Calculated properties

Within HSE06 on r2SCAN geometries, an O atom (bonded to 1 In and 2 Ga; 2.70 Å from the defect) at interstitial H (charge -1; as H on metal; nearest metals Ga at 1.8 Å, In at 1.9 Å, Ga at 2.7 Å, Zn at 3.0 Å and In at 3.1 Å) in amorphous InGaZnO4 (remark: such values missed their lab check; a learned potential made the glass; usually not the lowest form at this charge) is found to have a quadrupole coupling C_Q of ¹⁷O of 5.11 MHz.